Cu2Cd0.917Mg0.083SiSe4 in #31, random solid solution by DFT-HSE06 -> computed SOC-corrected band gap 1.59 eV, computed band-gap bowing 0.09 eV
Sr0.333Ca0.667Ta2O6 in #62, random solid solution by DFT-HSE06 -> computed SOC-corrected band gap 5.03 eV, computed band-gap bowing -0.01 eV